Computed values

gas-phase dissociative ionization e⁻ + CoEt(CO)4 → Co(CO)4 + C2H5⁺ + 2 e⁻ by B2GP-PLYP-D3(BJ)//ωB97X-D3(BJ) (remark: not checked against measurements; the double hybrid and the other functionals disagree; spin-contaminated) -> minimum energy thermochemically required for the reaction at 0 K 10.97 eV
amorphous oxide with a metal composition of In:Ga:Zn = 2:1:3, O atom (bonded to 2 In and 2 Zn; 2.52 Å from the defect) at interstitial H (charge -1; as a hydroxyl; nearest metals Zn at 2.1 Å, Zn at 2.3 Å, Zn at 2.4 Å, In at 2.5 Å and In at 2.7 Å) by LAK on r2SCAN geometries (remark: such values missed their lab check; a learned potential made the glass; the structure isn't a minimum in HSE06; metals trap two of the electrons, and in HSE06 such forms are almost never as stable as charge +1; includes a lasting rearrangement of the glass) -> ¹⁷O QCC (C_Q) 3.05 MHz
pristine TiN(100), surface Ti atom (bonded to 5 N, and to Si of the adsorbate; 0.1 Å below the adsorbate-free surface's top heavy atom) beside reacted SiBr4 (split into Br3Si (on Ti) and Br (on Ti)), coverage 0.86 per nm² by RPBE ΔSCF on r2SCAN+rVV10 geometries (remark: its lab check passed, but had no case like this; other products may be lower) -> Ti 2p3/2 CLS relative to the substrate component 0.02 eV
aqueous Ge(OGeH₃)(OH)₂-OGeH₃ + HF₂⁻ reaction (Ge–O cleavage, GeO₂ cluster model), 3 further explicit waters, etchant at 1 mol/L, associative path by PBE0-D3(BJ)/SMD//B3LYP-D4 (remark: this method missed its lab check) -> relative free energy of the product complex (PC) at 25 °C, with the sum of the isolated reactants set to zero 0.3 kJ/mol
N occupying the oxygen site in amorphous 1:2:1 In-Ga-Zn oxide, at an O site originally bonded to Ga at 1.82 Å, Ga at 1.87 Å, In at 2.08 Å, Fermi level at the conduction band minimum, against ½N2 and ½O2 by HSE06 (relaxed in HSE06) (remark: a learned potential made the glass; not checked against measurements, and a related check on crystals missed; one site in one model; includes a lasting rearrangement of the glass) -> E_f (q = +1) 5.92 eV
HfZrO₄ (Pc), hydrogen–tantalum defect pair (Hᵢ–Ta_{Hf}), net spin 0 μB at charge +2 and 1 μB at charge +1 by DD-r2SCAN (remark: one charge is never the lowest (negative U); the pair isn't bound at some charges; such values missed their lab check) -> vertical emission energy for recombination of a conduction band electron with the defect in charge state +2 0.61 eV, vertical photoionization energy for electron emission from charge state +1 2.54 eV
HfAl₂O₅ glass, reaction Hf-O + HBr → Hf-Br + H-O of one molecule with one Hf-O bond, at one 2.11 Å bond picked as typical, with the attacked Hf bonded to 7 O, and the leaving O to 2 Al and 1 Hf at angles of 100° and 101° to the bond, in the product by r2SCAN+rVV10 (remark: a learned potential made the glass; other bonds change too; the molecule falls apart with no barrier; the attacked bond doesn't fully break) -> interatomic distance from the attacked Hf center to the leaving-group O 2.46 Å, separation between the Hf under attack and the incoming molecule's Br 2.64 Å, interatomic distance between the reacting molecule's Br and the migrating H 2.67 Å, distance between the leaving O and the transferred H 0.98 Å
OH/H-terminated AlN(101̄0) (one OH on each surface Al, one H on each surface N), band of the bend of OH bonded to Al (2 modes per cell) at the reacting site after the step O-H* + HfCl4 → O-HfCl3* + HCl, 0.9 nm² cell by r2SCAN+rVV10 (remark: the product may have lower forms) -> lowest harmonic frequency in the band 678 1/cm, highest harmonic frequency in the band 699 1/cm
gaseous MgCpCl, name: chloro(cyclopentadienyl)magnesium by ωB97X-D3(BJ) -> E_ZPE 2.335 eV
Ga:Hf₀.₇₅Zr₀.₂₅O₂ in the antipolar Pbca phase, 6.25 cation% Ga, with compensating V_O on 1.56% of O sites, stress-free, one quasi-random Hf23Zr7Ga2O63 cell by r2SCAN+rVV10 (remark: not checked against measurements) -> pseudocubic lattice parameter, shortest axis 4.992 Å, intermediate pseudocubic lattice parameter 5.055 Å, long-axis lattice parameter of the pseudocubic cell 5.209 Å
gaseous SeMe(tBu), name: (tert-butyl)(methyl)selenium by r2SCAN-D4//ωB97X-D3(BJ) (remark: this method's mean absolute error is over its lab check's limit) -> vertical ionization energy 7.90 eV
hydroxylated β-Ga₂O₃(010) surface (5.8 terminal OH nm⁻², 5.8 bridging OH nm⁻²), reaction O-H* + ZrCp(NMe2)3 → O-Zr(C5H5)(NMe2)2* + HNMe2 (first ligand exchange), 1.37 nm² cell by r2SCAN+rVV10 -> R(H-N) in the transition-state geometry, new bond 1.43 Å, R(Zr-O) in the transition-state geometry, new bond 2.38 Å, TS bond length of the O–H bond that is cleaved 1.11 Å, TS bond length of the Zr–N bond that is cleaved 2.25 Å, lower bound on ν‡ (imaginary mode, absolute value) 325 1/cm
V_O+NH near the interface of amorphous HfO₂ on amorphous SiO₂, 1.2 Å into the amorphous HfO2 from interface 1 by HISS (remark: one site in one model; a nearby site is lower; a lower state of another sort isn't counted; a lower structure may be missing; not checked against measurements) -> passivation reaction energy (negative if exothermic) exchanging atoms with N₂ molecules and H₂ molecules, Fermi level at mid-gap of amorphous HfO₂ -1.30 eV, passivation reaction energy (negative if exothermic) from NH₃, releasing H₂, Fermi level at mid-gap of amorphous HfO₂ -0.07 eV
Lu-doped wurtzite GaN with Lu on 33.3% of cation sites, (0001) film at 0% biaxial strain, one quasi-random Ga32Lu16N48 cell, uniform polarization reversal through the layered hexagonal structure by PBEsol (remark: the same calculation in r2SCAN+rVV10 missed its lab check; real films switch at far lower fields) -> intrinsic coercive field from the maximum slope of the switching path, forward 26.4 MV/cm, homogeneous-switching coercive field from the path's steepest slope, backward 26.5 MV/cm
a-InZnO (In:Zn = 2:1), Zn atom (bonded to 4 O at 1.96 to 2.09 Å), defect-free, quenched sample 6 by HSE06 on r2SCAN geometries (remark: such values missed their lab check; a learned potential made the glass; the sign means little, as η is near 1) -> ⁶⁷Zn quadrupolar coupling constant C_Q -13.0 MHz
a-Al₂O₃/a-SiO₂ interface with a nearby oxygen vacancy, 0.5 Å into the amorphous Al2O3 from interface 2 by TASK (remark: one site in one model; a metastable level in HSE06; includes a wider rearrangement of the stack; a lower structure may be missing; the same calculation in HSE06 missed its lab check) -> (+2/+1) charge transition level above the VBM of amorphous Al₂O₃ 3.82 eV
a single Ti adatom on Mo(110) under 3% of biaxial tension by r2SCAN+rVV10 -> d_min(adatom–Mo) at the saddle point of the lowest-energy hopping path 2.46 Å, hTS of the easiest hop (zero at the clean surface's outermost atom) 1.93 Å, net atomic charge from Bader analysis at the saddle of the easiest hop 0.74 e, adatom local spin magnetic moment, magnitude, by Hirshfeld analysis at the saddle of the minimum-barrier hop 1.14 μB
C dangling bond (three Si back bonds) near the interface of SiO₂ with the polar faces of 4H-SiC, 0.8 Å into the 4H-SiC from interface 2, the C face, (000-1), of 4H-SiC against SiO2, total charge 0, reaction: C-H + H2O → C-OH + H2 by RPBE (remark: one path at one site in one model; not checked against measurements) -> energy of the reaction's starting structure, taking the isolated uncharged passivated site plus H₂O in vacuum as zero 0.20 eV, energy of the transition state with respect to a lone neutral passivated site and a free H₂O molecule 6.39 eV, final-state energy relative to the isolated neutral passivated site and gas-phase H₂O 2.59 eV
dangling bond of N3≡Ga• type near the GaN(0001)/Al₂SiO₅ interface, 0.9 Å into the GaN from interface 1, the Ga face, (0001), of GaN against Al2SiO5, total charge 0, reaction: Ga-H → bare Ga + H on a nearby anion by HISS (remark: one path at one site in one model; the products have a lower arrangement; not checked against measurements) -> reverse activation energy 0.21 eV, reaction energy ΔEr (EFS − EIS) 2.11 eV
SiMe3Cl adsorbed on diamond(111), with one H on each top C atom, coverage 1.14 per nm², intact by rev-vdW-DF2//r2SCAN+rVV10 (remark: not checked against measurements) -> energy of adsorption, negative when adsorption is favorable -0.31 eV
silanol-terminated SiO₂ (α-cristobalite, (101) face) with 4.9 single ≡Si–OH sites per nm², Si atom (in C4H11O2Si; bonded to H and 2 O, and to O of the surface) of the adsorbed product of the step O-Si(OEt)3* → O-SiH(OEt)2* + MeCH=O (earlier: Si(OEt)4 binds at O-H and loses OEt as EtOH), coverage 0.61 per nm² by HSE06 ΔSCF on r2SCAN+rVV10 geometries (remark: its lab check passed, but had no case like this; the product may have lower forms) -> Si 2p3/2 core-level binding energy (CLBE, from the surface's pre-adsorption vacuum level, aligned to one measured peak) 108.28 eV, Si 2p3/2 CLS relative to the substrate component -0.41 eV
decomposition of surface-bound H₂O to surface-bound OH and H on Rh(211) with 2.8 coadsorbed CH₂CHCH₂ per nm², 1.07 nm² cell by RPBE//rev-vdW-DF2 -> transition-state energy relative to the adsorbed reactant 0.78 eV, reverse activation barrier from the separately adsorbed products 0.80 eV, coverage-induced shift of the transition-state energy from its clean-surface value, both relative to the gas phase 0.24 eV
aqueous-phase [Zr(HPO₄)(OH)(H₂O)₄]+, pentagonal bipyramidal, singlet, ligand bound by 2 phosphoryl O, protonated at phosphoryl O; ligand, in any protonation state: phosphate by ωB97M-V/SMD//B3LYP-D4 with no outer waters -> HOMO energy -10.729 eV, lowest unoccupied molecular orbital (LUMO) energy (state may be diffuse) 0.384 eV, gas-to-solution transfer energy (continuum solvent model) -583.4 kJ/mol, electric dipole moment with respect to the center of mass 31.35 D
thermal ALD of CuAl on Al/Cu-terminated η2-CuAl(001) (axes b < c < a) from [CuCl]3, then Al(N(CH3)2)3, then H2, doses: 10 Pa for 2 s then 100 Pa for 10 s then 100 Pa for 10 s, with 5 s purges by a mean-field microkinetic model on RPBE//rev-vdW-DF2 (worse than guessing on published processes) (remark: this model missed its lab check; growth may be false or begin too cold, as the functionals may put it too far downhill; growth from the precursor alone may be false; saturation is unsure, as dense layers rebuild the surface; growth; the amount may depend on the film's assumed reach; the co-reactant alone keeps depositing its own metal) -> net growth per cycle of aluminum at a deposition temperature of 100 °C 16 atoms/nm², net growth per cycle of copper at a deposition temperature of 100 °C 18 atoms/nm²
a-GaZnO (Ga:Zn = 2:1), Ga atom (bonded to 4 O; 3.51 Å from the defect) at interstitial H (charge -1; as a hydroxyl; nearest metals Zn at 2.3 Å, Ga at 2.5 Å, Ga at 3.1 Å, Zn at 3.4 Å and Ga at 3.4 Å) by HSE06 on r2SCAN geometries (remark: such values missed their lab check; a learned potential made the glass; metals trap two of the electrons) -> ⁷¹Ga quadrupolar coupling constant C_Q 17.1 MHz
adsorbate-free Cu(110) surface, ordered monolayer of the phosphonic acid C6H7O3P (R-PO(OH)2 → RPO3H* + ½ H2, R = phenyl), 4.46 molecules per nm², 2 per cell by r2SCAN+rVV10 on rev-vdW-DF2 geometries (remark: not checked against measurements) -> work function of the unfunctionalized surface 4.56 eV
amorphous oxide with a metal composition of In:Ga:Zn = 2:3:1, O atom (bonded to 2 In and 1 Ga at 1.87 to 2.15 Å), defect-free, quenched sample 6 by r²SCAN (remark: such values missed their lab check; a learned potential made the glass) -> ¹⁷O QCC (C_Q) 6.91 MHz, asymmetry parameter η of the electric field gradient tensor 0.33
adsorbate-free Co(0001) surface, ordered monolayer of the carboxylic acid C8H8O2 (R-COOH → RCOO* + ½ H2, R = benzyl), 4.76 molecules per nm², 2 per cell by BEEF-vdW on rev-vdW-DF2 geometries (remark: not checked against measurements; uncertain by about 0.2 μB) -> Δμ_spin of the ferromagnetic slab (coated − uncoated) 0.0 μB per molecule
Ge(111) surface with each topmost Ge atom bonded to one H atom, etch step (*Ge)SiF3 + HCl(g) → *GeH + SiClF3(g) (HCl breaking the last Si-Ge back bond), 1.25 nm² cell by r2SCAN+rVV10 (remark: this method missed its lab check on barriers) -> activation energy from the adsorbed state 1.44 eV, transition-state energy minus the sum of the isolated reactant energies 1.25 eV, reverse barrier from the adsorbed products 2.01 eV, effective barrier (largest energy rise from an earlier to a later state along the pathway, including desorption) 1.44 eV
amorphous In-Ga-Zn oxide (In:Ga:Zn = 1:1:2), In atom (with a share of the trapped electrons; neighbours O at 2.15, 2.24, 2.25 and 2.37 Å; nearest metal Ga at 2.76 Å; 2.87 Å from the defect) at interstitial H (charge -1; as a hydroxyl; nearest metals Zn at 2.4 Å, In at 2.6 Å, In at 2.7 Å, Ga at 2.9 Å and Zn at 2.9 Å) by HSE06 ΔSCF on r2SCAN geometries (remark: not checked against measurements; a learned potential made the glass; it may ionize in a larger cell; metals trap two of the electrons, and in HSE06 such forms are almost never as stable as charge +1; includes a lasting rearrangement of the glass; without the cell's charged background, about 0.2 eV higher per unit of positive charge) -> In 3d binding energy relative to the average for indium in the defect-free film -0.53 eV
(001) face of fluorinated anatase TiO₂ with a terminal F coverage of 4.7 per nm², etch step *TiF + HF(g) → *TiF-F + H (on 1 O) (HF splitting its H-F bond), 1.28 nm² cell by RPBE//r2SCAN+rVV10 (remark: not checked against measurements; a higher saddle may lie on the way; the saddle covers only a later part of the step; the saddle covers only part of the step) -> reverse activation energy 0.67 eV
Si on C's site near the interface of Al2O3 on 4H-SiC(0001), 3.2 Å into the 4H-SiC from interface 2, the C face, (000-1), of 4H-SiC against Al2O3, at a site bonded to 4 Si by HSE06 (remark: one site in one model) -> net magnetic moment (spin only) in charge state 0 0.00 μB, shortest bond length of the Si atom, to Si, charge state 0 2.165 Å, q_IAO(Si), charge state 0 -0.26 e